monoclinic OsRb₂O₂F₄ in C2/m, No. 12 by r2SCAN meta-GGA => mean Rb–neighbor distance (12 nearest neighbors) 3.025 angstrom